compound	space group	system	functional	remark	result
intermetallic Y2TaPt9	P4/mmm	neutral platinum vacancy (site 2 of 4), 24-site supercell	HSEsol	-	density of states within about 0.4 eV of the Fermi energy 0.288 states/eV per atom
hafnium tantalum tin selenide (Hf2TaSn2Se10)	C2/m	neutral tin self-interstitial, 45-site supercell	rVV10	doubtful: the cells may differ in a second way, such as a distortion that only some of them made, so their differences needn't come from the stated change	density of states within about 0.4 eV of the Fermi energy 0.240 states/eV per atom
intermetallic CrMn2Ni5	I4/mmm	-	MEAM (force field)	-	bulk modulus K 176 GPa
manganese palladium telluride (MnPdTe4)	C2/m	-	DFT-r2SCAN	-	density of states within about 0.2 eV of the Fermi energy 0.430 states/eV per atom; spin polarisation of the electronic states near the Fermi level 27.20 %; maximum spin magnetic moment on a single atom 3.769 Bohr magnetons